Calculated properties

[G0W0@ωB97X-D3(BJ)//ωB97X-D3(BJ)] gaseous Ni(MeCp), name: (methylcyclopentadienyl)nickel (remark: not checked against measurements): vertical ionization energy from occupied level 25 (counted from the HOMO, degenerate levels as one) = 20.9 eV, vertical ionization energy from occupied level 26 (counted from the HOMO, degenerate levels as one) = 21.9 eV, vertical ionization energy from occupied level 27 (counted from the HOMO, degenerate levels as one) = 23.5 eV, vertical ionization energy from occupied level 28 (counted from the HOMO, degenerate levels as one) = 26.4 eV
[r2SCAN-D4/SMD//B3LYP-D4] Si-Ge bond breaking by F⁻(aq) in SiGe modeled as a Si(OH)F2-GeH3 cluster, 3 additional explicit waters, etchant concentration 1 mol/L, associative mechanism, alternative to the lowest-energy path located (remark: this method missed its lab check; ωB97M-V's barriers for Ge and SiGe are far above those from measured etch rates): ΔG‡ at 25 °C (maximum rise in G from the reactants or any prior minimum) = 53.6 kJ/mol
[HSE06 hybrid DFT] MgO in Fm-3m, Ga on Mg's site next to Ga on Mg's site, charge -1, spin 1/2, about C2h symmetry, nucleus: O with 5 Mg at 2.07 to 2.14 Å and 1 Ga at 2.16 Å, 2.16 Å from the atom with the most spin, mean of 2 alike (remark: this charge is never the stable one): ¹⁷O A-tensor eigenvalue of smallest magnitude = -43.6 MHz, oxygen-17 hyperfine interaction tensor eigenvalue with the middle absolute value = -43.6 MHz, largest-magnitude principal value of the ¹⁷O hyperfine tensor = -62.0 MHz, core-polarization contribution to the ¹⁷O isotropic hyperfine coupling constant = 4.15 MHz
[r2SCAN + T-matrix] zinc-blende GeSi, Bi incorporated on the Ge sublattice (BiGe), ordered approximant, net defect charge +1 e (remark: not checked against measurements; the real, disordered material conducts heat much less well): first (lowest) phonon-scattering resonance frequency, from phase shifts, whether sharp or broad = 2.0 THz
[PBE0-D3(BJ) on r2SCAN+rVV10 geometries] Al3O3N glass, reaction Al-O + HBr → Al-Br + H-O of one molecule with one Al-O bond, attack on the Al of one AlO5 unit, at a 1.93 Å bond selected for a low-lying product, leaving O shared by 3 Al at 113° and 124° to that bond (remark: a learned potential made the glass; the molecule falls apart with no barrier): calculated zone-center band gap of the reacted supercell = 5.84 eV
[HISS] Ge substituting for Ga near the a-Al2O3/a-InGa3Zn2O8 interface, 0.6 Å deep in the a-InGa3Zn2O8 layer measured from interface 1, bonded to 4 O (remark: one site in one model; one charge is only metastable; the same calculation in HSE06 missed its lab check): thermodynamic transition level ε(+1/0) relative to the valence band maximum of amorphous InGa3Zn2O8 = 4.86 eV
[PBEsol ΔSCF on r2SCAN+rVV10 geometries] surface-hydroxylated anatase TiO2(001) (4.7 OH_t/nm²), C atom (in C12H21O2Ti; bonded to 3 H and O; one of 2 alike) of the adsorbed product of the step O-H* + Ti(C5Me5)(OMe)3 → O-Ti(C5Me5)(OMe)2* + MeOH, surface coverage 0.78 nm⁻² (remark: its lab check passed, but had no case like this; the real surface's full reconstruction is left out; the product may have lower forms): EB(C 1s) (adsorbate-free surface E_vac = 0, calibrated to one experimental line) = 291.37 eV
[LC-ωPBE-D3(BJ)/SMD//B3LYP-D4] reaction of HF with Si(OH)2F–OSiH3 (model compound for SiO2) that cleaves the Si–O linkage in aqueous solution, 4 extra explicit H2O, [etchant] = 1 M, associative pathway (remark: this method missed its lab check; in ωB97M-V/SMD it lies below a neighboring minimum, so is no barrier from that side): G_rel of the 3rd TS (Si-O bond-breaking step, T = 25 °C, zero at isolated reactants) = 42.6 kJ/mol